DFT results

1. gaseous NbEtCl4, name: tetrachloro(ethyl)niobium: ωB97X-D3(BJ) largest chlorine–niobium–chlorine bond angle 167 °